Calculated properties

Crystal & Symmetry & Theory & Result \\
\hline
PtPdSi2 & Pmn21 & PET-OMat-S (machine-learned potential) & wavenumber of the lowest-lying optical phonon at the Brillouin zone centre (negative if imaginary) 45.33 1/cm \\
Sc3In2N5 & C2/m & SevenNet-l3i5 (machine-learned potential) & wavenumber of the lowest-lying optical phonon at the Brillouin zone centre (negative if imaginary) 111.2 1/cm \\
trigonal TaNbC & P3m1 & PBEsol & wavenumber of the lowest-lying optical phonon at the Brillouin zone centre (negative if imaginary) 149.0 1/cm \\
monoclinic Cd$_{3}$Zn$_{2}$Se$_{4}$Te & Cm & PBE & wavenumber of the lowest-lying optical phonon at the Brillouin zone centre (negative if imaginary) 38.12 1/cm \\
IrCoSi2 & P21 & PBE & wavenumber of the lowest-lying optical phonon at the Brillouin zone centre (negative if imaginary) 104.6 1/cm \\
orthorhombic CdMnS$_{2}$ & Pmn2$_{1}$ & PBE & wavenumber of the lowest-lying optical phonon at the Brillouin zone centre (negative if imaginary) 46.13 1/cm \\
monoclinic BaSrCuO$_{3}$ & C2/m & PBE & wavenumber of the lowest-lying optical phonon at the Brillouin zone centre (negative if imaginary) 71.24 1/cm \\
tetragonal Zn$_{5}$SSe$_{4}$ & I-4m2 & PBEsol & wavenumber of the lowest-lying optical phonon at the Brillouin zone centre (negative if imaginary) -52.50 1/cm \\
trigonal SnSiC$_{2}$ & P3m1 & PET-OMat-S (machine-learned potential) & wavenumber of the lowest-lying optical phonon at the Brillouin zone centre (negative if imaginary) 86.76 1/cm \\
Al4PAs2Sb & R3m & PBEsol & wavenumber of the lowest-lying optical phonon at the Brillouin zone centre (negative if imaginary) 47.04 1/cm \\
orthorhombic Sn$_{2}$SiGe$_{3}$ & Imm2 & PET-OMAD-S (machine-learned potential) & wavenumber of the lowest-lying optical phonon at the Brillouin zone centre (negative if imaginary) 51.80 1/cm \\
tetragonal MnNi$_{4}$ & I4/mmm & MEAM (force field) & wavenumber of the lowest-lying optical phonon at the Brillouin zone centre (negative if imaginary) 124.6 1/cm \\
SnSi5C6 & P31m & SevenNet-l3i5 (machine-learned potential) & wavenumber of the lowest-lying optical phonon at the Brillouin zone centre (negative if imaginary) 175.7 1/cm \\
monoclinic Au$_{2}$Cu$_{3}$ & C2/m & EAM (force field) & wavenumber of the lowest-lying optical phonon at the Brillouin zone centre (negative if imaginary) 77.93 1/cm \\
orthorhombic VMo$_{3}$ & Cmmm & PBEsol & wavenumber of the lowest-lying optical phonon at the Brillouin zone centre (negative if imaginary) 120.5 1/cm \\
orthorhombic Ti$_{2}$NbCN$_{2}$ & Immm & SevenNet-l3i5 (machine-learned potential) & wavenumber of the lowest-lying optical phonon at the Brillouin zone centre (negative if imaginary) 110.7 1/cm \\
hexagonal TiMoN$_{2}$ & P-6m2 & PBE & wavenumber of the lowest-lying optical phonon at the Brillouin zone centre (negative if imaginary) 165.2 1/cm \\
TiSiO4 & Cmmm & PBE & wavenumber of the lowest-lying optical phonon at the Brillouin zone centre (negative if imaginary) 68.62 1/cm \\
WSiC2 & P63mc & PBE & wavenumber of the lowest-lying optical phonon at the Brillouin zone centre (negative if imaginary) 51.48 1/cm \\
Li2CaSi & P4/mmm & SevenNet-l3i5 (machine-learned potential) & wavenumber of the lowest-lying optical phonon at the Brillouin zone centre (negative if imaginary) 110.8 1/cm \\
CdZn4S5 & R3m & PBEsol & wavenumber of the lowest-lying optical phonon at the Brillouin zone centre (negative if imaginary) 35.57 1/cm \\
trigonal PtNiCuAl$_{2}$ & P3m1 & EAM (force field) & wavenumber of the lowest-lying optical phonon at the Brillouin zone centre (negative if imaginary) 37.45 1/cm \\
tetragonal YSc$_{2}$InN$_{4}$ & I-4m2 & PBEsol & wavenumber of the lowest-lying optical phonon at the Brillouin zone centre (negative if imaginary) 138.8 1/cm \\
rhombohedral BaSrF$_{4}$ & R-3m & PBE & wavenumber of the lowest-lying optical phonon at the Brillouin zone centre (negative if imaginary) 76.02 1/cm \\
rhombohedral In$_{5}$PAs$_{2}$Sb$_{2}$ & R3m & PET-MAD-S 1.6 (machine-learned potential) & wavenumber of the lowest-lying optical phonon at the Brillouin zone centre (negative if imaginary) 28.48 1/cm \\
trigonal ZnSiN$_{2}$ & P3m1 & PBE & wavenumber of the lowest-lying optical phonon at the Brillouin zone centre (negative if imaginary) 164.2 1/cm \\
monoclinic Y$_{2}$ScInN$_{4}$ & Cm & PBE & wavenumber of the lowest-lying optical phonon at the Brillouin zone centre (negative if imaginary) 102.2 1/cm \\
In2GaAl2As5 & Cm & PET-MAD-S 1.6 (machine-learned potential) & wavenumber of the lowest-lying optical phonon at the Brillouin zone centre (negative if imaginary) 53.64 1/cm \\
monoclinic BiSbGa$_{2}$Te$_{6}$ & Pm & SevenNet-0+D3(BJ) (machine-learned potential) & wavenumber of the lowest-lying optical phonon at the Brillouin zone centre (negative if imaginary) 24.24 1/cm \\
monoclinic SnGeSiN$_{4}$ & P2$_{1}$/m & LDA & wavenumber of the lowest-lying optical phonon at the Brillouin zone centre (negative if imaginary) 83.20 1/cm; mean electronic dielectric constant ε$_{∞}$ 5.098; isotropically averaged refractive index n(λ → ∞) 2.258 \\
YNbO4 & P21 & MACE-MPA-0 (machine-learned potential) & wavenumber of the lowest-lying optical phonon at the Brillouin zone centre (negative if imaginary) 95.25 1/cm \\
monoclinic HfCoNiSi$_{2}$ & C2/m & MACE-MPA-0 (machine-learned potential) & wavenumber of the lowest-lying optical phonon at the Brillouin zone centre (negative if imaginary) 68.92 1/cm \\